Calculated properties

Within r2SCAN, HfTaCrMn2SiH3 (Cm) is found to have a largest atomic moment of 2.09 μB, a magnetisation of 0.00 T and a size of the spin polarisation at Fermi level of 0.00 %.